Computed values

HSE06 hybrid DFT predicts that a magnesium dopant on a silicon site neighboring a magnesium dopant on a silicon site in α-quartz silicon(IV) oxide (P3221) (remark: Mg_Si–Mg_Si can rearrange into a lower defect; the host may rearrange around Mg_Si(0)) has an E_bind (neutral pair from neutral constituents, energy cost of separating the pair) of 4.12 eV. r2SCAN+rVV10 with HSE06 band edges gives a bromine dopant on a sulfur site in InSbS (C2/m) (remark: further charges may be stable) a zero-phonon transition energy for hole capture by the q = -1 defect of 1.04 eV, a reorganization energy for hole capture by the q = -1 defect of 0.31 eV, an average phonon energy for hole capture in charge state -1 of 17 meV, a classical hole capture barrier (q = -1) of 0.43 eV, a PL band maximum ħω_max for radiative capture of a VBM hole in charge state -1 of 0.73 eV and a PL FWHM (300 K, hole capture, initial charge -1) of 0.30 eV.